DFT results

At the HSE06-D3(BJ)//r2SCAN+rVV10 with a ωB97M-V cluster correction level, the etch step (*Ge)(*GeF)GeF2 + HF(g) → (*Ge)GeF3 + *GeHF (HF breaking the Ge-Ge chain bond; once the site has reacted with 1 F2) on Ge(110), with one F on each top Ge atom (1.36 nm² cell) (remark: not checked against measurements) shows an E$_{ads}$ of the reactant (negative if bound) of -0.40 eV and a ΔE (separated reactants → product) of -0.48 eV. According to HSE06-D3(BJ)//r2SCAN+rVV10, the reaction O-SnMe3* + H2O → O-SnMe2(OH)* + CH4 (co-reactant's ligand exchange; following O-H* + SnMe4 → O-SnMe3* + CH4; the grafted Sn is bonded to one O of the surface) on (101) surface of α-cristobalite SiO$_2$ with 4.9 Q³ silanols per nm² (1.63 nm² cell) (remark: not checked against measurements) has an E$_{ads}$ before reaction (negative = bound) of -0.73 eV, a reaction energy from separated reactants to separated products of -0.78 eV, a ΔE (separated reactants → adsorbed products, before desorption) of -0.89 eV and a desorption energy of the gas-phase product of 0.10 eV.